ordered BaTi0.5Zr0.5O3 (P4/mmm, tetragonal) (under uniaxial strain of +2% in the [100] direction) was studied in PBEsol (remark: doubtful), where its hole mass (harmonic mean over directions) equals 1.286 m_e.

GeSi3 (P3m1) (+2.4% biaxial strain in the (0001) plane) was studied in PW91 (remark: doubtful: the gap is so narrow that the bands may be inverted), where its hole mass (harmonic mean over directions) equals 0.161 m_e.

ordered K0.8Na0.2Cl (C2/m, monoclinic) (under biaxial strain of +2% in the (001) plane) was studied in vdW-DF-cx, where its hole mass (harmonic mean over directions) equals 1.868 m_e.

Ga4Se3S (P3m1) (-1% biaxial strain in the (0001) plane) was studied in optB86b-vdW, where its hole mass (harmonic mean over directions) equals 0.268 m_e.

Within RPBE, Ge2HfSiN4O2 (P1, triclinic) (under uniaxial strain of +2% in the [010] direction) is found to have a hole mass (harmonic mean over directions) of 3.147 m_e.

AgK5Se3 (P-62m, hexagonal) was studied in PBEsol (remark: doubtful), where its hole mass (harmonic mean over directions) equals 4.041 m_e.

NbScPb2O6 (Amm2, orthorhombic) was studied in PBEsol, where its hole mass (harmonic mean over directions) equals 0.571 m_e.

ordered WSe1.5Te0.5 (Pmm2, orthorhombic) was studied in PBE+D3(BJ) (remark: doubtful), where its hole mass (harmonic mean over directions) equals 1.005 m_e.